Relaxed structures from a DFT study of the Ga vacancy at the Ga core of the 30° Shockley partial in GaSb (F-43m)

They can include metastable forms and reference structures, such as a clean host or a free molecule. Learned potentials proposed many of the starting structures, and made any amorphous part.

The defect in the dipole's cell (Ga287Sb288, charge +1), relaxed in r2SCAN:
575
Lattice="23.1983 -21.2788 1.0439 21.9976 21.2788 -0.9209 0 0 17.3492" pbc="T T T"
Sb 13.516 10.193 -0.408
Ga 16.039 11.069 -0.267
Ga 31.074 11.062 -0.301
Sb 16.071 13.74 -0.256
Sb 18.601 6.642 -0.209
Sb 26.124 6.623 -0.161
Ga 21.113 7.511 -0.169
Ga 28.616 7.506 -0.211
Sb 21.086 10.165 -0.189
Sb 28.59 10.156 -0.221
Ga 23.591 11.046 -0.176
Ga 18.602 14.59 -0.162
Ga 26.094 14.588 -0.166
Ga 18.667 3.987 -0.132
Ga 26.193 3.972 -0.102
Sb 23.594 13.702 -0.143
Sb 18.664 17.243 -0.078
Sb 26.123 17.243 -0.09
Ga 21.18 18.144 -0.045
Ga 16.46 0.45 0.057
Ga 23.828 0.428 0.05
Ga 29.077 -3.105 0.249
Sb 14.017 -0.484 0.15
Ga 14.039 -3.148 0.307
Sb 34.391 -3.697 0.358
Ga 11.613 -6.833 0.509
Ga 34.273 -6.436 0.491
Sb 11.631 -4.218 0.513
Sb 9.081 -7.585 0.647
Ga 37.014 -2.531 0.569
Ga 6.61 -3.131 0.773
Sb 6.643 -0.453 0.934
Ga 4.206 0.482 1.044
Sb 44.565 -0.465 1.182
Ga 42.086 0.45 1.197
Sb 4.566 3.123 1.307
Ga 7.123 3.995 1.373
Sb 7.184 6.659 1.475
Ga 37.33 4.009 1.591
Sb 37.358 6.659 1.683
Ga 9.721 7.517 1.681
Ga 12.262 11.136 1.724
Sb 12.358 3.045 1.827
Sb 14.808 6.641 1.85
Ga 32.356 7.56 1.816
Sb 32.343 10.198 1.838
Sb 34.817 3.257 1.92
Ga 14.863 3.979 1.942
Ga 17.325 7.524 1.943
Sb 17.31 10.187 1.91
Sb 10.364 -0.676 2.006
Ga 29.93 3.988 2.02
Sb 22.371 6.623 2.009
Sb 29.881 6.639 1.951
Ga 24.871 7.504 2.007
Sb 24.842 10.157 1.99
Ga 27.339 11.038 1.955
Ga 19.829 11.05 1.976
Sb 19.845 13.706 2.01
Sb 27.334 13.688 1.983
Ga 22.354 14.594 2.035
Sb 19.938 3.091 2.06
Sb 27.453 3.087 2.072
Ga 22.439 3.97 2.075
Sb 22.406 17.252 2.117
Ga 24.912 18.151 2.105
Sb 25.133 -0.46 2.208
Sb 32.532 -0.405 2.193
Ga 20.096 0.442 2.238
Ga 27.622 0.435 2.168
Sb 17.609 -0.452 2.286
Ga 12.733 0.437 2.262
Sb 20.257 -18.174 2.393
Ga 22.764 -17.264 2.354
Sb 22.833 -14.611 2.437
Ga 25.347 -13.721 2.441
Ga 22.833 -6.647 2.437
Sb 22.775 -3.992 2.366
Sb 30.402 -3.958 2.447
Ga 17.757 -3.106 2.394
Ga 25.278 -3.111 2.367
Ga 17.849 -13.725 2.5
Sb 17.852 -11.074 2.529
Sb 25.377 -11.062 2.47
Ga 20.351 -10.187 2.476
Ga 27.895 -10.177 2.511
Sb 20.331 -7.532 2.457
Sb 27.898 -7.515 2.481
Ga 15.318 -6.668 2.541
Ga 30.419 -6.623 2.55
Sb 15.276 -4.013 2.484
Ga 32.938 -3.044 2.469
Ga 10.34 -3.266 2.618
Sb 32.95 -11.073 2.668
Ga 12.853 -10.231 2.673
Sb 12.839 -7.588 2.7
Sb 35.483 -7.444 2.694
Sb 35.148 0.552 2.717
Ga 7.828 -6.716 2.831
Ga 37.982 -6.499 2.875
Sb 7.844 -4.073 2.887
Sb 38.02 -3.77 2.857
Ga 8.107 0.454 2.992
Ga 40.589 -3.13 3.133
Sb 3.037 -0.459 3.216
Sb 40.814 -0.461 3.343
Ga 0.563 0.458 3.275
Sb 8.43 3.071 3.528
Sb 38.536 3.257 3.828
Ga 10.998 3.891 3.917
Sb 10.995 6.586 3.882
Ga 36.116 7.547 3.87
Sb 13.514 10.206 3.922
Ga 38.535 0.649 3.956
Sb 33.585 6.796 4.008
Ga 13.514 7.519 3.987
Ga 16.025 11.122 4.036
Ga 31.094 11.051 4.032
Sb 16.034 13.811 4.03
Ga 33.577 4.195 4.071
Sb 18.595 6.632 4.126
Ga 28.627 7.521 4.124
Sb 21.088 10.162 4.146
Sb 28.598 10.169 4.114
Sb 16.147 3.09 4.154
Sb 31.175 3.113 4.191
Ga 18.661 3.975 4.207
Ga 26.195 3.971 4.235
Sb 26.137 6.624 4.173
Ga 21.108 7.506 4.168
Ga 23.594 11.047 4.16
Sb 23.607 13.705 4.19
Ga 18.577 14.611 4.165
Ga 26.111 14.594 4.168
Sb 26.16 17.253 4.242
Sb 23.708 3.083 4.254
Sb 18.638 17.271 4.258
Ga 21.158 18.154 4.293
Sb 21.394 -0.453 4.392
Sb 28.801 -0.458 4.392
Ga 16.292 0.444 4.424
Ga 23.88 0.433 4.37
Ga 31.254 0.449 4.358
Sb 23.994 -18.161 4.515
Ga 26.519 -17.259 4.527
Ga 21.513 -3.106 4.525
Sb 13.791 -0.479 4.543
Ga 19.074 -17.234 4.593
Sb 26.595 -14.603 4.614
Ga 21.599 -13.709 4.617
Sb 21.609 -11.056 4.644
Ga 24.117 -10.177 4.636
Sb 24.1 -7.522 4.614
Ga 19.08 -6.649 4.627
Ga 26.613 -6.647 4.635
Sb 19.022 -3.996 4.56
Sb 26.564 -3.992 4.553
Ga 14.014 -3.129 4.647
Ga 29.078 -3.102 4.586
Sb 19.096 -14.585 4.66
Ga 29.121 -13.721 4.676
Sb 29.161 -11.055 4.695
Ga 16.609 -10.189 4.71
Sb 16.587 -7.539 4.695
Sb 34.256 -3.862 4.741
Sb 14.123 -11.097 4.808
Ga 31.687 -10.17 4.812
Sb 31.705 -7.49 4.752
Ga 34.226 -6.554 4.843
Ga 11.552 -6.659 4.854
Sb 11.528 -3.988 4.864
Sb 9.076 -7.579 4.982
Ga 6.672 -3.145 5.102
Ga 36.836 -3.079 5.147
Sb 6.909 -0.477 5.208
Ga 4.408 0.453 5.333
Ga 34.823 0.771 5.412
Sb 44.474 -0.454 5.531
Ga 41.991 0.469 5.617
Sb 4.591 3.11 5.632
Ga 7.135 3.981 5.692
Sb 37.1 -0.469 5.825
Sb 7.189 6.646 5.8
Ga 37.329 4.137 6.034
Sb 37.359 6.755 6.049
Ga 9.722 7.502 6.013
Ga 12.254 11.104 6.069
Sb 12.317 3.027 6.183
Sb 34.854 3.283 6.158
Sb 14.793 6.628 6.188
Ga 32.345 7.584 6.216
Sb 17.296 10.196 6.218
Sb 32.34 10.216 6.203
Ga 14.843 3.957 6.284
Ga 29.911 4.002 6.342
Sb 22.375 6.62 6.342
Sb 29.872 6.651 6.295
Ga 17.311 7.527 6.265
Ga 24.874 7.502 6.339
Sb 24.843 10.154 6.324
Ga 27.34 11.033 6.294
Ga 19.821 11.05 6.302
Sb 19.84 13.709 6.325
Sb 27.33 13.682 6.326
Sb 19.944 3.09 6.394
Sb 27.44 3.089 6.417
Ga 22.443 3.968 6.411
Ga 22.353 14.595 6.359
Sb 22.411 17.254 6.437
Ga 24.918 18.156 6.424
Sb 32.673 -0.389 6.46
Ga 20.122 0.441 6.533
Sb 17.643 -0.457 6.556
Sb 25.095 -0.46 6.575
Ga 27.57 0.437 6.559
Ga 22.765 -17.261 6.7
Sb 22.775 -3.988 6.707
Ga 17.76 -3.11 6.719
Ga 25.279 -3.11 6.704
Sb 20.249 -18.156 6.754
Sb 22.83 -14.606 6.779
Ga 25.342 -13.715 6.784
Sb 25.373 -11.058 6.81
Ga 20.362 -10.17 6.82
Sb 20.334 -7.519 6.802
Sb 27.891 -7.517 6.821
Ga 22.836 -6.641 6.778
Sb 15.28 -4.016 6.804
Sb 30.378 -3.959 6.797
Ga 32.897 -3.036 6.841
Ga 12.567 0.42 6.763
Ga 17.867 -13.691 6.852
Sb 17.862 -11.046 6.875
Ga 27.891 -10.178 6.854
Ga 15.326 -6.67 6.868
Ga 30.41 -6.626 6.895
Sb 32.943 -11.095 7.007
Ga 12.854 -10.231 6.979
Sb 12.844 -7.591 6.967
Sb 35.473 -7.494 7.053
Ga 10.314 -3.267 7.144
Ga 7.825 -6.728 7.175
Ga 38.004 -6.643 7.282
Sb 7.824 -4.089 7.258
Sb 38.047 -3.978 7.361
Ga 40.592 -3.119 7.487
Sb 3.085 -0.451 7.469
Ga 7.934 0.475 7.497
Ga 0.606 0.46 7.552
Sb 10.288 -0.672 7.752
Sb 40.764 -0.455 7.791
Sb 8.387 3.087 7.885
Ga 38.301 0.507 8.035
Sb 38.516 3.159 8.156
Sb 10.98 6.581 8.226
Ga 36.1 7.591 8.242
Ga 10.972 3.895 8.268
Sb 33.615 6.692 8.347
Ga 13.505 7.503 8.329
Sb 13.514 10.181 8.264
Ga 33.606 4.045 8.382
Ga 16.042 11.049 8.39
Ga 31.075 11.066 8.381
Sb 16.073 13.711 8.4
Sb 16.165 3.089 8.489
Sb 31.153 3.132 8.515
Ga 18.666 3.99 8.536
Sb 18.598 6.646 8.452
Sb 26.125 6.625 8.515
Ga 21.112 7.509 8.499
Ga 28.616 7.512 8.472
Sb 21.086 10.163 8.473
Sb 28.591 10.16 8.457
Ga 23.592 11.045 8.493
Sb 23.595 13.702 8.522
Ga 18.596 14.586 8.499
Ga 26.095 14.587 8.504
Ga 31.366 0.492 8.612
Sb 23.7 3.082 8.597
Ga 26.189 3.973 8.58
Sb 18.665 17.244 8.583
Sb 26.127 17.243 8.577
Ga 21.185 18.147 8.627
Sb 21.338 -0.452 8.744
Sb 28.89 -0.45 8.704
Ga 16.461 0.45 8.731
Ga 23.826 0.431 8.726
Sb 24.007 -18.162 8.849
Sb 14.018 -0.485 8.825
Ga 19.024 -17.253 8.946
Ga 26.53 -17.265 8.854
Sb 26.599 -14.609 8.944
Sb 19.009 -3.989 8.901
Sb 26.555 -3.989 8.894
Ga 21.503 -3.103 8.864
Ga 29.063 -3.1 8.931
Sb 19.084 -14.601 9.008
Ga 21.587 -13.72 8.959
Ga 29.126 -13.738 9.008
Sb 21.607 -11.064 8.984
Sb 29.157 -11.07 9.032
Ga 24.113 -10.181 8.977
Sb 16.573 -7.532 9.04
Sb 24.099 -7.525 8.953
Ga 19.068 -6.642 8.97
Ga 26.609 -6.646 8.975
Ga 14.041 -3.149 8.983
Ga 16.6 -10.183 9.057
Ga 31.68 -10.184 9.15
Sb 31.691 -7.506 9.094
Sb 34.225 -3.882 9.091
Sb 14.096 -11.048 9.164
Ga 11.618 -6.839 9.191
Ga 34.209 -6.571 9.185
Sb 11.634 -4.223 9.191
Sb 9.083 -7.582 9.324
Ga 6.614 -3.135 9.444
Ga 36.777 -3.046 9.536
Sb 6.638 -0.456 9.604
Ga 4.198 0.478 9.715
Sb 44.593 -0.465 9.85
Ga 42.125 0.446 9.917
Sb 4.557 3.117 9.985
Ga 7.115 3.985 10.05
Sb 36.924 -0.412 10.114
Sb 7.174 6.646 10.151
Ga 37.312 4.057 10.371
Sb 37.357 6.691 10.376
Ga 9.712 7.497 10.358
Ga 12.252 11.092 10.407
Sb 12.355 3.043 10.502
Sb 34.829 3.218 10.545
Sb 14.806 6.638 10.525
Ga 32.351 7.575 10.517
Sb 32.341 10.209 10.527
Ga 14.861 3.977 10.617
Sb 29.879 6.643 10.632
Ga 17.327 7.514 10.611
Sb 17.313 10.17 10.574
Ga 19.831 11.04 10.64
Ga 27.337 11.04 10.631
Sb 10.361 -0.678 10.679
Sb 19.935 3.096 10.734
Ga 29.928 3.991 10.708
Sb 22.369 6.625 10.682
Ga 24.869 7.505 10.683
Sb 24.839 10.158 10.663
Sb 19.853 13.694 10.665
Sb 27.331 13.69 10.657
Ga 22.359 14.59 10.703
Sb 32.517 -0.44 10.826
Sb 27.45 3.089 10.751
Ga 22.437 3.972 10.751
Sb 22.421 17.247 10.781
Ga 24.921 18.149 10.773
Sb 25.121 -0.459 10.889
Ga 12.73 0.435 10.937
Ga 20.098 0.446 10.915
Ga 27.604 0.437 10.855
Ga 22.763 -17.268 11.036
Sb 22.772 -3.99 11.043
Ga 25.274 -3.11 11.045
Sb 17.611 -0.45 10.963
Sb 20.259 -18.171 11.081
Sb 22.832 -14.614 11.115
Ga 25.343 -13.728 11.12
Sb 25.368 -11.071 11.148
Sb 20.332 -7.527 11.135
Ga 22.833 -6.644 11.114
Sb 30.348 -3.986 11.138
Ga 17.759 -3.105 11.071
Ga 17.852 -13.711 11.197
Sb 17.856 -11.063 11.213
Ga 20.355 -10.18 11.157
Ga 27.883 -10.192 11.189
Sb 27.876 -7.533 11.16
Ga 15.32 -6.666 11.223
Ga 30.39 -6.646 11.236
Sb 15.278 -4.011 11.162
Ga 32.856 -3.065 11.191
Sb 32.938 -11.102 11.347
Ga 10.339 -3.268 11.293
Ga 12.856 -10.233 11.378
Sb 12.842 -7.589 11.389
Sb 35.474 -7.51 11.386
Ga 34.804 0.702 11.359
Ga 7.828 -6.718 11.51
Ga 38.013 -6.677 11.6
Sb 7.843 -4.074 11.563
Sb 38.074 -4.024 11.654
Ga 8.1 0.45 11.666
Ga 40.619 -3.157 11.805
Sb 3.041 -0.461 11.892
Ga 0.565 0.45 11.963
Sb 40.889 -0.505 12.053
Ga 38.437 0.374 12.19
Sb 8.427 3.066 12.204
Sb 38.531 3.054 12.472
Ga 10.995 3.884 12.594
Sb 10.992 6.576 12.561
Ga 36.128 7.505 12.591
Sb 13.515 10.186 12.608
Ga 33.618 4.164 12.701
Sb 33.591 6.767 12.689
Ga 13.511 7.505 12.668
Ga 16.043 11.049 12.73
Ga 31.092 11.05 12.721
Sb 16.076 13.709 12.736
Sb 16.146 3.091 12.83
Sb 31.199 3.093 12.85
Sb 18.593 6.634 12.804
Ga 21.106 7.508 12.843
Ga 28.626 7.523 12.803
Sb 21.085 10.164 12.82
Sb 28.594 10.171 12.792
Ga 23.591 11.048 12.835
Ga 18.603 14.567 12.835
Ga 26.108 14.594 12.844
Sb 23.706 3.085 12.932
Ga 18.66 3.977 12.884
Ga 26.194 3.971 12.914
Sb 26.135 6.625 12.851
Sb 23.605 13.705 12.865
Sb 18.688 17.216 12.905
Sb 26.158 17.253 12.917
Ga 31.261 0.417 12.992
Ga 21.186 18.142 12.962
Sb 21.396 -0.452 13.073
Sb 28.8 -0.46 13.069
Ga 16.291 0.445 13.1
Ga 23.883 0.434 13.056
Sb 23.982 -18.168 13.201
Ga 26.508 -17.266 13.208
Sb 19.021 -3.998 13.238
Sb 26.546 -4 13.236
Ga 21.511 -3.106 13.203
Sb 13.79 -0.478 13.219
Ga 19.01 -17.292 13.275
Sb 19.08 -14.633 13.343
Sb 26.588 -14.61 13.293
Ga 21.578 -13.734 13.294
Sb 21.598 -11.076 13.322
Ga 24.105 -10.189 13.314
Sb 24.09 -7.533 13.292
Ga 19.079 -6.653 13.307
Ga 26.6 -6.655 13.315
Ga 14.012 -3.128 13.324
Ga 29.051 -3.104 13.273
Ga 29.113 -13.73 13.354
Sb 29.151 -11.067 13.372
Ga 16.606 -10.196 13.396
Sb 16.586 -7.545 13.376
Sb 31.692 -7.511 13.428
Sb 34.233 -3.898 13.412
Sb 14.13 -11.127 13.508
Ga 31.676 -10.185 13.487
Ga 11.549 -6.655 13.536
Ga 34.208 -6.575 13.511
Sb 11.525 -3.985 13.541
Sb 9.074 -7.58 13.664
Ga 6.67 -3.146 13.778
Ga 36.815 -3.127 13.807
Sb 6.907 -0.478 13.887
Ga 34.903 0.663 13.869
Ga 4.406 0.451 14.013
Sb 44.491 -0.468 14.227
Sb 37.172 -0.547 14.335
Ga 42.002 0.426 14.29
Sb 4.59 3.109 14.31
Ga 7.134 3.981 14.368
Sb 7.19 6.647 14.475
Ga 37.379 3.914 14.743
Sb 37.382 6.588 14.732
Ga 9.722 7.504 14.69
Ga 12.253 11.112 14.748
Sb 34.872 3.158 14.774
Sb 12.318 3.026 14.86
Sb 14.795 6.624 14.869
Ga 32.357 7.553 14.894
Sb 17.304 10.178 14.923
Sb 32.344 10.193 14.884
Ga 14.843 3.955 14.963
Ga 29.926 3.99 14.989
Sb 22.372 6.624 15.019
Sb 29.876 6.641 14.967
Ga 17.316 7.515 14.957
Ga 24.871 7.504 15.014
Sb 24.838 10.156 15.001
Ga 19.826 11.044 14.986
Ga 27.335 11.034 14.971
Sb 19.848 13.7 15.014
Sb 27.326 13.683 15.003
Ga 22.358 14.591 15.04
Sb 32.737 -0.392 15.075
Sb 19.942 3.092 15.072
Sb 27.451 3.085 15.09
Ga 22.442 3.971 15.088
Sb 22.416 17.248 15.119
Ga 24.92 18.155 15.105
Sb 17.641 -0.458 15.232
Ga 20.12 0.442 15.211
Ga 27.594 0.433 15.241
Sb 25.111 -0.461 15.26
Sb 20.212 -18.195 15.438
Ga 22.728 -17.279 15.386
Sb 22.77 -3.995 15.386
Ga 17.758 -3.111 15.395
Ga 25.272 -3.113 15.385
Ga 12.566 0.421 15.439
Sb 22.816 -14.624 15.456
Ga 17.846 -13.738 15.531
Ga 25.33 -13.724 15.462
Sb 25.368 -11.066 15.486
Ga 20.348 -10.192 15.498
Ga 27.887 -10.18 15.53
Sb 20.327 -7.537 15.479
Sb 27.891 -7.519 15.497
Ga 15.322 -6.672 15.543
Ga 22.828 -6.65 15.456
Sb 15.278 -4.018 15.48
Sb 30.386 -3.957 15.465
Ga 32.903 -3.019 15.515
Sb 17.853 -11.084 15.553
Sb 12.842 -7.595 15.644
Ga 30.41 -6.62 15.568
Sb 32.945 -11.092 15.682
Ga 12.853 -10.237 15.658
Sb 35.477 -7.483 15.723
Ga 10.309 -3.262 15.819
Ga 7.819 -6.726 15.853
Ga 38.021 -6.689 15.946
Sb 7.819 -4.086 15.936
Sb 38.103 -4.039 15.969
Ga 40.651 -3.183 16.115
Sb 3.091 -0.453 16.156
Ga 0.611 0.452 16.239
Ga 7.934 0.478 16.174
Sb 10.287 -0.669 16.428
Sb 40.742 -0.529 16.441
Sb 8.391 3.091 16.56
Ga 40.887 3.884 16.71
Ga 38.091 -0.241 16.841
Sb 38.435 2.73 16.884
Ga 10.975 3.899 16.944
Sb 10.984 6.587 16.901
Ga 36.119 7.538 16.879
Ga 33.634 3.959 16.985
Sb 33.638 6.629 17.02
Ga 13.507 7.511 17.006
Ga 31.444 0.496 17.227
Sb 16.166 3.088 17.166
Sb 31.158 3.126 17.176
Sb 23.703 3.081 17.27
Sb 21.339 -0.455 17.419
Sb 28.948 -0.451 17.387
Sb 24.007 -18.165 17.522
Ga 26.531 -17.259 17.529
Ga 21.499 -3.107 17.539
Sb 26.606 -14.6 17.618
Ga 21.545 -13.772 17.633
Sb 24.095 -7.538 17.628
Ga 26.608 -6.65 17.648
Ga 19.063 -6.65 17.643
Sb 19.005 -3.994 17.576
Sb 26.562 -3.991 17.57
Sb 19.037 -14.702 17.678
Ga 29.136 -13.719 17.682
Sb 21.588 -11.102 17.658
Sb 29.178 -11.045 17.705
Ga 16.594 -10.197 17.724
Ga 24.097 -10.199 17.652
Sb 16.568 -7.544 17.712
Sb 14.1 -11.088 17.824
Ga 31.707 -10.137 17.82
Sb 31.744 -7.441 17.757
